V_S–Cl pair near the amorphous HfO$_2$/1L WS$_2$ heterointerface, at a depth of 1.5 Å in single-layer WS$_2$ from interface 1 by HSE06+D3(BJ) (remark: one site in one model; its depth differs with its charge) -> net spin polarization N↑ − N↓ in charge state -1 0.00 μB, length of the shortest bond formed by the Cl atom, with Hf, charge state -1 2.531 Å, q$_{IAO}$(Cl), charge state -1 -0.50 e
Ir(111) with 0.25 ML of O in fcc hollows, (2×2), gain peak (mostly the C-H stretch of CH bonded to two C and Ru) in the infrared difference spectrum (after less before, reacting groups only, field normal to the surface, 20 cm-1 line width) of the step RuCp2 → Ru(C5H5)* + C5H5*, slab model with a cell area of 1.0 nm² by r2SCAN+rVV10 (remark: not checked against measurements; the product may have lower forms) -> per-cell gain in infrared absorption intensity, given as that of one equally tall line 1.8 km/mol
Ge(111) with one Br on each top Ge atom, etch step (*Ge)3GeBr + NH3(g) → (*Ge)3Ge(NH2) + HBr(g) (NH3 replacing Br), in-plane supercell area: 1.25 nm2 by r2SCAN+rVV10 (remark: not checked against measurements) -> initial-state adsorption energy E$_{ads}$ (negative values indicate binding) -0.16 eV
orthorhombic MoN (molybdenum mononitride) (space group Pnma), Re diffusion via vacancies, on the Mo site, paired with a V_Mo, axes b < c < a by RPBE on r2SCAN geometries (remark: the same calculation in r2SCAN missed its lab check; the perfect host can distort, which makes this less sure) -> Q at fixed vacancy concentration 2.50 eV
aqueous conversion of [Ta(C2H2O3)(OH)4]⁻ (distorted octahedral, singlet, ligand bound by 1 alcohol O and 1 carboxyl O) to [TaO(C2H2O3)(OH)2]⁻ (square pyramidal, singlet, ligand bound by 1 alcohol O and 1 carboxyl O), balanced by liquid water; ligand, in any protonation state: glycolate by LC-ωPBE-D3(BJ)/SMD//B3LYP-D4 with no outer waters (remark: not checked against measurements) -> standard Gibbs free energy change at 25 °C 9.5 kJ/mol
amorphous phase of GeS$_2$, reaction Ge-S + H2S → Ge-SH + H-S of one molecule with one Ge-S bond, one typical bond, r = 2.26 Å, θ(Ge–S–Ge) = 82°, nearest neighbors of attacked Ge: 4 S, of leaving S: 2 Ge by rev-vdW-DF2 on r2SCAN+rVV10 geometries (remark: barely checked against measurements; a learned potential made the glass; probably about 0.2 eV too low, to judge by coupled cluster on molecules) -> transition state energy E$_{TS}$ (referenced to the free gas and pristine glass) 1.06 eV, barrier to reaction from the molecule's energetically most favourable state beside the bond 0.40 eV
Zn-doped Σ9 (114)[1$\bar{1}$0] symmetric tilt grain boundary of fcc Rh, 1.23 nm² per solute atom by DFT (r2SCAN) (remark: not checked against measurements; the host has moments that may be an artifact; the fracture surfaces are metastable) -> solute segregation energy at the as-cleaved fracture surface, no redistribution to more stable sites, relative to a substitutional site in bulk Rh (negative means attraction to the surface) -0.33 eV
Mo(110)/wz-Al$_{0.67}$Sc$_{0.33}$N(0001)/Mo(110) heterostructure under short-circuit conditions, 8 cation planes thick, ordered alloy with zigzag chains of the rarer cation, bcc Mo strained to fit the film, abrupt single-domain model, with Sc in place of all the outermost cations at its top interface by RPBE on r2SCAN+rVV10 geometries (remark: not checked against measurements; carriers spilled into the film in r2SCAN+rVV10, so barriers and fields reflect a pinned band edge, not the interface; such voltages were far off in lab checks, mostly with the wrong sign) -> V$_{built}$-in (top-electrode minus bottom-electrode electron barrier, zero electric displacement) -0.30 V
non-crystalline In–Ga–Zn oxide with [In]:[Ga]:[Zn] = 3:2:1, O atom (bonded to 2 In and 1 Ga; 3.94 Å from the defect) at an O vacancy (charge 0; the missing O was bonded to 3 In; nearest metals In at 1.7 Å, In at 2.0 Å, In at 2.3 Å, Ga at 3.0 Å and Ga at 3.5 Å) by DFT (r2SCAN) (remark: such values missed their lab check; a learned potential made the glass) -> C_Q(¹⁷O) 5.20 MHz, quadrupolar asymmetry parameter η$_Q$ 0.31
gaseous CrO2(NMe2)2, name: bis(dimethylamido)dioxochromium by ωB97M-V//ωB97X-D3(BJ) -> energy change of the anion on relaxation from the neutral geometry -0.81 eV
ZnInGaO4 (space group R3m), Be on Ga's site, ordered model, charge +1 by DFT (r2SCAN) -> distance between Be and its nearest O neighbour 1.62 Å, Be–O stretching force constant for the nearest O atom 6.0 eV/Å², separation of beryllium from its 2nd nearest neighbouring oxygen atom 1.67 Å, Be–O stretching force constant for the 2nd nearest O atom 5.3 eV/Å², Be–O distance (3rd to 4th nearest O atoms) 1.71 Å, spring constant for stretching between beryllium and the 3rd to 4th closest oxygen atoms 1.9 eV/Å²
HfCl$_4$ + HBr → HfBrCl$_3$ + HCl (gas-phase protonolysis) by transition-state theory with Eckart tunneling on PW6B95-D3(BJ)//ωB97X-D3(BJ) (remark: the same calculation in ωB97M-V missed its lab check on rates) -> log10 k$_{HPL}$ at 100 °C (k in cm³/molecule/s) -16.3, log10 k$_{HPL}$ at 200 °C (k in cm³/molecule/s) -15.5, log10 k$_{HPL}$ at 300 °C (k in cm³/molecule/s) -15.0, log10 k$_{HPL}$ at 400 °C (k in cm³/molecule/s) -14.5